First-principles data

## ScAgSeTe (space group R-3m, #166), at 0.5 GPa
DD-r2SCANH results
calculated Eg: 1.67 eV

## Mg2Hg4Se5Te (space group P3m1, #156)
HSE06 results
ΔHf: -0.64 eV per atom

## Ti5Pd (space group Cmmm, #65)
HSE06 results
atomic volume: 16.4 Å³/atom

## Mo4S3Se3Te2 (space group P3m1, #156)
rVV10 results
calculated Eg: 0.00 eV

## SrMg2SbBi (space group P3m1, #156)
TM results
average electron effective mass: 0.30 m0

## CaP (space group P-6m2, #187)
LAK results
remark: doubtful: it includes the strain energy of another functional's geometry
ΔHf: -1.19 eV per atom

## W2Ge3 (space group I4/mmm, #139)
r2SCAN+SOC results
density of electronic states g(E) within roughly 0.2 eV on either side of the Fermi level: 0.455 states/eV per atom

## Ti2BTe (space group R-3m), on the lattice of Hf2BTe
WC results
density of electronic states g(E) within roughly 0.2 eV on either side of the Fermi level: 0.786 states/eV per atom
mean Fermi velocity ⟨vF⟩: 2.811 10⁵ m/s

## RaB2H6 (space group R3m, #160)
N12 results
remark: doubtful: it includes the strain energy of another functional's geometry
ΔHf: -0.29 eV per atom

## CaPdPtGa2 (space group I-4m2)
PET-OMat-S (machine-learned potential) results
C44: 36.41 GPa
νH: 0.369
aggregate compressional wave velocity VP: 3.654 km/s
shear sound speed (polycrystalline): 1.665 km/s
Debye temperature from elastic constants: 208.9 K

## V4C2AsSe (space group P-6m2), on the lattice of Ti4C2AsSe
HSE06 results
calculated Eg: 0.00 eV

## B2Al2N3As (space group Pmm2)
optB88-vdW results
ΔHf: -0.76 eV per atom

## Ag2GaBS4 (space group I-4, #82)
r2SCAN results
static k value: 9.4

## Lu2PbI2 (space group R-3m, #166)
LDA results
density of electronic states g(E) within roughly 0.2 eV on either side of the Fermi level: 0.148 states/eV per atom

## Ga7Sn3 (space group C2/m, #12)
PET-OMat-S (machine-learned potential) results
remark: doubtful: it relaxed to a cell whose proportions differ from the given one's by over 8%
atomic volume: 22.2 Å³/atom

## InNbO3 (space group R3m, #160)
HSE06 results
crystal density: 6.183 g/cm^3
average nearest-neighbor distance ⟨dNN⟩: 2.014 angstrom
length of lattice vector a: 5.772 angstrom
cell parameter along the c axis: 7.140 angstrom
average nearest-neighbor distance at the 12-coordinate In site: 2.909 angstrom

## PtPdCo2Ni2 (space group Imm2)
PET-OMat-S (machine-learned potential) results
atomic volume: 12.5 Å³/atom

## Be2Si2P3Sb (space group C2, #5)
HSE06 results
lowest optical phonon frequency at Γ (imaginary shown as negative): 142.0 cm^-1

## Sr2CdO3 (space group Imm2, #44), +2.4% biaxial strain in the (001) plane
AM05 results
calculated smallest direct gap: 1.519 eV

## Ta5Rh (space group P4/mmm, #123)
HSE12 results
lowest optical phonon frequency at Γ (imaginary shown as negative): 76.90 cm^-1

## Lu3InS6 (space group R3, #146)
r2SCAN results
static k value: 16.5

## AcLuS3 (space group Cmcm), on the lattice of AcLuSe3
HISS results
calculated smallest direct gap: 2.919 eV

## Nb4Ru (space group I4/m, #87)
optPBE-vdW results
calculated Eg: 0.00 eV

## Fe8In (space group I4/mmm, #139)
PBEsol results
compression modulus: 158 GPa